{"compound": "orthorhombic BeZn2Te3 (100) surface", "space_group": "Imm2", "system": "film thickness 6.3 Å", "method": "MS0", "remark": "doubtful: it includes the strain energy of another functional's geometry", "γ_surf [J/m2]": 0.36}
{"compound": "Ag9Cu", "space_group": "P4/mmm", "system": "(110) surface, 4.1 Å film", "method": "MACE-MPA-0 (machine-learned potential)", "γ_surf [J/m2]": 0.83}
{"compound": "monoclinic Ca3Co4Ga2 (010) surface", "space_group": "C2/m", "system": "film thickness 8.2 Å", "method": "PBEsol", "γ_surf [J/m2]": 1.36}
{"compound": "RbSrCl3", "space_group": "Pnma", "system": "(001) surface, 3.8 Å film", "method": "r²SCAN", "γ_surf [J/m2]": 0.29}
{"compound": "KAgInCl6", "space_group": "C2", "system": "(100) surface, 10.4 Å film", "method": "HSE06", "remark": "doubtful: it includes the strain energy of another functional's geometry", "γ_surf [J/m2]": 0.07}
{"compound": "tetragonal AgAl (100) surface", "space_group": "P4/mmm", "system": "film thickness 10.0 Å", "method": "EAM (force field)", "γ_surf [J/m2]": 1.09}
{"compound": "trigonal Au3Bi5Sb (10-10) surface", "space_group": "P31m", "system": "film thickness 17.6 Å", "method": "PBEsol", "γ_surf [J/m2]": 0.54}
{"compound": "cubic LaYRuCu (110) surface", "space_group": "F-43m", "system": "film thickness 9.8 Å", "method": "WC", "remark": "doubtful: it includes the strain energy of another functional's geometry", "γ_surf [J/m2]": 1.19}
{"compound": "Hf2Zr2C3", "space_group": "P-1", "system": "(001) surface, 11.2 Å film", "method": "MACE-MPA-0 (machine-learned potential)", "γ_surf [J/m2]": 1.79}
{"compound": "ErCu2Si2", "space_group": "I4/mmm", "system": "(100) surface, 3.9 Å film", "method": "PET-OMat-S (machine-learned potential)", "γ_surf [J/m2]": 1.51}
{"compound": "orthorhombic MgCd2S2Se (100) surface", "space_group": "Imm2", "system": "film thickness 10.4 Å", "method": "PBEsol", "γ_surf [J/m2]": 0.46}
{"compound": "orthorhombic TeSe (010) surface", "space_group": "P212121", "system": "film thickness 9.9 Å", "method": "PBEsol", "γ_surf [J/m2]": 0.21}
{"compound": "trigonal MoZnInF6 (11-20) surface", "space_group": "P312", "system": "film thickness 5.5 Å", "method": "r²SCAN", "γ_surf [J/m2]": 0.52}
{"compound": "Hf3Pd2NiGaAl2", "space_group": "Amm2", "system": "(010) surface, 18.2 Å film", "method": "r²SCAN", "γ_surf [J/m2]": 2.15}
{"compound": "LaNi2BiSb", "space_group": "P4/nmm", "system": "(100) surface, 6.8 Å film", "method": "MACE-MPA-0 (machine-learned potential)", "γ_surf [J/m2]": 0.75}
{"compound": "hexagonal Mg3Y3IrPt2 (10-10) surface", "space_group": "P-62m", "system": "film thickness 12.6 Å", "method": "MACE-MPA-0 (machine-learned potential)", "γ_surf [J/m2]": 1.05}
{"compound": "monoclinic IrSiTe (010) surface", "space_group": "P21/c", "system": "film thickness 12.5 Å", "method": "PBEsol", "γ_surf [J/m2]": 1.55}
{"compound": "SrHOI", "space_group": "P63mc", "system": "(11-20) surface, 8.4 Å film", "method": "r²SCAN", "γ_surf [J/m2]": 0.32}
{"compound": "orthorhombic HfZr2N (100) surface", "space_group": "Cmc21", "system": "film thickness 4.8 Å", "method": "PBEsol", "γ_surf [J/m2]": 2.20}
{"compound": "NiWP2", "space_group": "P63/mmc", "system": "(10-10) surface, 5.7 Å film", "method": "r²SCAN+rVV10", "γ_surf [J/m2]": 2.16}
{"compound": "tetragonal InTe (101) surface", "space_group": "I4/mcm", "system": "film thickness 10.8 Å", "method": "MACE-MPA-0 (machine-learned potential)", "γ_surf [J/m2]": 0.28}
{"compound": "tetragonal Sc4FeGa3 (110) surface", "space_group": "P4/mmm", "system": "film thickness 11.3 Å", "method": "r²SCAN+rVV10", "remark": "doubtful: it includes the strain energy of another functional's geometry", "γ_surf [J/m2]": 1.74}
{"compound": "monoclinic Ca2CoTeO6 (010) surface", "space_group": "P21/c", "system": "film thickness 8.4 Å", "method": "rMS-RPBEl", "remark": "doubtful: it includes the strain energy of another functional's geometry", "γ_surf [J/m2]": 0.90}
{"compound": "monoclinic NaSnF2Cl (010) surface", "space_group": "P21/m", "system": "film thickness 9.9 Å", "method": "r²SCAN", "remark": "doubtful: it includes the strain energy of another functional's geometry", "γ_surf [J/m2]": 0.23}
{"compound": "YNi2SiP", "space_group": "I4mm", "system": "(100) surface, 5.8 Å film", "method": "r²SCAN", "γ_surf [J/m2]": 1.82}
{"compound": "rhombohedral CrZrCN (11-20) surface", "space_group": "R3m", "system": "film thickness 9.4 Å", "method": "PBEsol", "remark": "not the ground state; doubtful", "γ_surf [J/m2]": 2.45}
{"compound": "tetragonal Mg2AgGaSe4 (100) surface", "space_group": "I-42m", "system": "film thickness 6.0 Å", "method": "HSE06", "γ_surf [J/m2]": 0.65}
{"compound": "rhombohedral CaLaAsSe (11-20) surface", "space_group": "R3m", "system": "film thickness 12.8 Å", "method": "SevenNet-l3i5 (machine-learned potential)", "γ_surf [J/m2]": 0.88}
{"compound": "Rb2KRhCl6", "space_group": "P-3m1", "system": "(11-20) surface, 10.5 Å film", "method": "HSE06", "γ_surf [J/m2]": 0.13}
{"compound": "orthorhombic InAlS2 (010) surface", "space_group": "Ima2", "system": "film thickness 9.0 Å", "method": "PET-MAD-S 1.6 (machine-learned potential)", "γ_surf [J/m2]": 0.28}
{"compound": "MgIr2In", "space_group": "Fm-3m", "system": "(110) surface, 11.1 Å film", "method": "r²SCAN", "γ_surf [J/m2]": 1.82}
{"compound": "tetragonal Y2Pt2Bi (100) surface", "space_group": "P4/mbm", "system": "film thickness 7.9 Å", "method": "BEEF-vdW", "remark": "doubtful: it includes the strain energy of another functional's geometry", "γ_surf [J/m2]": 1.14}